Compound & Symmetry & Theory & Result \\
\hline
tetragonal BeZnGe2As4 & I-4 & PET-MAD-S 1.6+D3(BJ) (machine-learned potential) & elastic stiffness constant C44 58.58 GPa; polycrystalline Poisson's ratio ν (Hill average) 0.233; speed of sound (longitudinal, polycrystalline) 5.035 km/s; aggregate shear-wave velocity VS 2.971 km/s; Debye temperature from elastic wave velocities 356.0 K \\
tetragonal intermetallic Ta3W4Mo & P4/mmm & EAM (force field) & elastic stiffness constant C44 123.4 GPa; polycrystalline Poisson's ratio ν (Hill average) 0.307; speed of sound (longitudinal, polycrystalline) 4.827 km/s; aggregate shear-wave velocity VS 2.546 km/s; Debye temperature from elastic wave velocities 332.7 K \\
rhombohedral intermetallic Co2Ni2Cu3 & R3m & PET-OMat-S (machine-learned potential) & elastic stiffness constant C44 59.63 GPa; polycrystalline Poisson's ratio ν (Hill average) 0.314 \\
tetragonal intermetallic BaPd2InAl & P4/nmm & DFT (PBEsol) & elastic stiffness constant C44 19.66 GPa; polycrystalline Poisson's ratio ν (Hill average) 0.389; speed of sound (longitudinal, polycrystalline) 3.669 km/s; aggregate shear-wave velocity VS 1.562 km/s; Debye temperature from elastic wave velocities 187.3 K \\
tetragonal calcium tin sulfide CaSnS2 & P4/mmm & PET-MAD-S 1.6+D3(BJ) (machine-learned potential) & elastic stiffness constant C44 18.99 GPa; polycrystalline Poisson's ratio ν (Hill average) 0.277; speed of sound (longitudinal, polycrystalline) 5.087 km/s; aggregate shear-wave velocity VS 2.825 km/s; Debye temperature from elastic wave velocities 326.3 K \\
tetragonal intermetallic MgZrZn2 & P4/mmm & MACE-MPA-0 (machine-learned potential) & elastic stiffness constant C44 62.00 GPa; polycrystalline Poisson's ratio ν (Hill average) 0.258; speed of sound (longitudinal, polycrystalline) 4.506 km/s; aggregate shear-wave velocity VS 2.572 km/s; Debye temperature from elastic wave velocities 325.9 K \\
tetragonal KHI2 & I4/mcm & PET-OMat-S (machine-learned potential) & elastic stiffness constant C44 3.34 GPa; polycrystalline Poisson's ratio ν (Hill average) 0.280; speed of sound (longitudinal, polycrystalline) 2.147 km/s; aggregate shear-wave velocity VS 1.187 km/s; Debye temperature from elastic wave velocities 118.1 K \\
MgPb3S2Se2 & R-3m & PET-OMat-S (machine-learned potential) & elastic stiffness constant C44 40.67 GPa; polycrystalline Poisson's ratio ν (Hill average) 0.278; speed of sound (longitudinal, polycrystalline) 3.567 km/s; aggregate shear-wave velocity VS 1.978 km/s; Debye temperature from elastic wave velocities 221.4 K \\
tetragonal intermetallic Y2Pt2Bi & P4/mbm & DFT (PBEsol) & elastic stiffness constant C44 41.38 GPa; polycrystalline Poisson's ratio ν (Hill average) 0.340; speed of sound (longitudinal, polycrystalline) 3.619 km/s; aggregate shear-wave velocity VS 1.784 km/s; Debye temperature from elastic wave velocities 212.5 K \\
tetragonal intermetallic Pd5Zn2Al & I4/mmm & PET-OMat-S (machine-learned potential) & elastic stiffness constant C44 77.91 GPa; polycrystalline Poisson's ratio ν (Hill average) 0.351; speed of sound (longitudinal, polycrystalline) 4.698 km/s; aggregate shear-wave velocity VS 2.250 km/s; Debye temperature from elastic wave velocities 307.6 K \\
rhombohedral lanthanum bismuth sulfide La2BiS & R-3m & PET-OMat-S (machine-learned potential) & elastic stiffness constant C44 47.61 GPa; polycrystalline Poisson's ratio ν (Hill average) 0.278; speed of sound (longitudinal, polycrystalline) 3.816 km/s; aggregate shear-wave velocity VS 2.117 km/s; Debye temperature from elastic wave velocities 223.9 K \\
tetragonal intermetallic TiNb2Cu & P4mm & PET-MAD-S 1.6 (machine-learned potential) & elastic stiffness constant C44 44.93 GPa; polycrystalline Poisson's ratio ν (Hill average) 0.363; speed of sound (longitudinal, polycrystalline) 4.932 km/s; aggregate shear-wave velocity VS 2.285 km/s; Debye temperature from elastic wave velocities 303.2 K \\